Calculated properties

compound  symmetry  theory  result
Sr3Ru(CN)4  P1  r2SCAN+rVV10  lowest optical phonon frequency 40 1/cm; wavenumber of the highest vibrational mode at the Brillouin zone center with TO–LO splitting 1917 1/cm; combined spectral width of the hyperbolic regions 446 1/cm; lowest polar phonon frequency 40 1/cm
CdI2-type HfS2  -  r2SCAN+rVV10  lowest optical phonon frequency 158 1/cm; wavenumber of the highest vibrational mode at the Brillouin zone center with TO–LO splitting 335 1/cm
6R-PbI2  -  r2SCAN+rVV10  lowest optical phonon frequency 60 1/cm; frequency of the highest phonon mode 125 1/cm
orthorhombic CsAgCl2  -  r2SCAN+rVV10  lowest optical phonon frequency 32 1/cm; lowest polar phonon frequency 71 1/cm; width of the negative-permittivity region between 30 and 330 cm⁻¹ 1 1/cm
InC2N3  P-1  r2SCAN+rVV10  lowest optical phonon frequency 38 1/cm; wavenumber of the highest vibrational mode at the Brillouin zone center with TO–LO splitting 2332 1/cm; combined spectral width of the hyperbolic regions 294 1/cm
LiBiSn2Te4  C2/m  r2SCAN+rVV10  lowest optical phonon frequency 24 1/cm; wavenumber of the highest vibrational mode at the Brillouin zone center with TO–LO splitting 203 1/cm
fluorite-type SrBr2  -  r2SCAN+rVV10  lowest optical phonon frequency 111 1/cm; frequency of the highest phonon mode 173 1/cm
Be(N3)Cl  P2/c  r2SCAN+rVV10  lowest optical phonon frequency 53 1/cm; wavenumber of the highest vibrational mode at the Brillouin zone center with TO–LO splitting 2447 1/cm; combined spectral width of the hyperbolic regions 423 1/cm; lowest polar phonon frequency 228 1/cm
ZnBe2Br6  Pmm2  r2SCAN+rVV10  lowest optical phonon frequency 35 1/cm; wavenumber of the highest vibrational mode at the Brillouin zone center with TO–LO splitting 583 1/cm; combined spectral width of the hyperbolic regions 213 1/cm
Cd2Ru(CN)6  P-31m  r2SCAN+rVV10  lowest optical phonon frequency 70 1/cm; wavenumber of the highest vibrational mode at the Brillouin zone center with TO–LO splitting 2168 1/cm; combined spectral width of the hyperbolic regions 145 1/cm; lowest polar phonon frequency 105 1/cm
SrS4O13  P1  r2SCAN+rVV10  lowest optical phonon frequency 49 1/cm; wavenumber of the highest vibrational mode at the Brillouin zone center with TO–LO splitting 1486 1/cm; combined spectral width of the hyperbolic regions 507 1/cm; lowest polar phonon frequency 68 1/cm
NaBiTe2  R-3m  r2SCAN+rVV10  lowest optical phonon frequency 65 1/cm; wavenumber of the highest vibrational mode at the Brillouin zone center with TO–LO splitting 176 1/cm; Na vibrational wavenumber (in phase with its own images) 129 1/cm
NaPb2NdS4  Cmmm  r2SCAN+rVV10  lowest optical phonon frequency 51 1/cm; lowest polar phonon frequency 51 1/cm; width of the negative-permittivity region between 30 and 330 cm⁻¹ 81 1/cm
hexagonal antiperovskite Ba3SbN  -  r2SCAN+rVV10  lowest optical phonon frequency 34 1/cm; wavenumber of the highest vibrational mode at the Brillouin zone center with TO–LO splitting 453 1/cm; combined spectral width of the hyperbolic regions 232 1/cm
Zr5Ti9S28  C2/m  r2SCAN+rVV10  lowest optical phonon frequency 51 1/cm; wavenumber of the highest vibrational mode at the Brillouin zone center with TO–LO splitting 385 1/cm
ZnTi(BO3)2  R-3  r2SCAN+rVV10  lowest optical phonon frequency 169 1/cm; wavenumber of the highest vibrational mode at the Brillouin zone center with TO–LO splitting 1390 1/cm; combined spectral width of the hyperbolic regions 521 1/cm
PdHfTe2  P3m1  r2SCAN+rVV10  lowest optical phonon frequency 78 1/cm; wavenumber of the highest vibrational mode at the Brillouin zone center with TO–LO splitting 201 1/cm
Al(N3)Cl2  C2/m  r2SCAN+rVV10  lowest optical phonon frequency 52 1/cm; wavenumber of the highest vibrational mode at the Brillouin zone center with TO–LO splitting 2408 1/cm; combined spectral width of the hyperbolic regions 426 1/cm; lowest polar phonon frequency 193 1/cm
BaICl  Pnma  r2SCAN+rVV10  lowest optical phonon frequency 52 1/cm; wavenumber of the highest vibrational mode at the Brillouin zone center with TO–LO splitting 198 1/cm; combined spectral width of the hyperbolic regions 67 1/cm
Ra2ZrSe4  Pnma  r2SCAN+rVV10  lowest optical phonon frequency 8 1/cm; wavenumber of the highest vibrational mode at the Brillouin zone center with TO–LO splitting 321 1/cm
BiSeCl  Pnma  r2SCAN+rVV10  lowest optical phonon frequency 28 1/cm; wavenumber of the highest vibrational mode at the Brillouin zone center with TO–LO splitting 219 1/cm
Ti(N3)Cl3  Cm  r2SCAN+rVV10  lowest optical phonon frequency 57 1/cm; wavenumber of the highest vibrational mode at the Brillouin zone center with TO–LO splitting 2223 1/cm; combined spectral width of the hyperbolic regions 325 1/cm; lowest polar phonon frequency 92 1/cm
MgBeF4  Cmcm  r2SCAN+rVV10  lowest optical phonon frequency 145 1/cm; wavenumber of the highest vibrational mode at the Brillouin zone center with TO–LO splitting 1003 1/cm; combined spectral width of the hyperbolic regions 547 1/cm
K3F7  C2/m  r2SCAN+rVV10  lowest optical phonon frequency 66 1/cm; wavenumber of the highest vibrational mode at the Brillouin zone center with TO–LO splitting 616 1/cm; combined spectral width of the hyperbolic regions 358 1/cm
HgAsO3  P-31m  r2SCAN+D4  lowest optical phonon frequency 30 1/cm; wavenumber of the highest vibrational mode at the Brillouin zone center with TO–LO splitting 760 1/cm; combined spectral width of the hyperbolic regions 298 1/cm; lowest polar phonon frequency 73 1/cm
Pb3Sb2Te2S4  R-3m  r2SCAN+rVV10  lowest optical phonon frequency 22 1/cm; wavenumber of the highest vibrational mode at the Brillouin zone center with TO–LO splitting 241 1/cm
Na2CaSnTe4  I-42m  r2SCAN+rVV10  lowest optical phonon frequency 57 1/cm; wavenumber of the highest vibrational mode at the Brillouin zone center with TO–LO splitting 200 1/cm; Na vibrational wavenumber (in phase with its own images) 106 1/cm
Zr(SCN)2S  P-1  r2SCAN+rVV10  lowest optical phonon frequency 42 1/cm; wavenumber of the highest vibrational mode at the Brillouin zone center with TO–LO splitting 2144 1/cm; combined spectral width of the hyperbolic regions 433 1/cm; lowest polar phonon frequency 51 1/cm
TlYTe2  R-3m  r2SCAN+rVV10  lowest optical phonon frequency 46 1/cm; wavenumber of the highest vibrational mode at the Brillouin zone center with TO–LO splitting 195 1/cm; Tl vibrational wavenumber (in phase with its own images) 48 1/cm
AuScGeTe3  R3m  r2SCAN+rVV10  lowest optical phonon frequency -26 1/cm; wavenumber of the highest vibrational mode at the Brillouin zone center with TO–LO splitting 251 1/cm
trigonal Li2ZrF6  -  r2SCAN+rVV10  lowest optical phonon frequency 162 1/cm; wavenumber of the highest vibrational mode at the Brillouin zone center with TO–LO splitting 643 1/cm; combined spectral width of the hyperbolic regions 137 1/cm
TlNbOCl4  C2  r2SCAN+rVV10  lowest optical phonon frequency 30 1/cm; wavenumber of the highest vibrational mode at the Brillouin zone center with TO–LO splitting 824 1/cm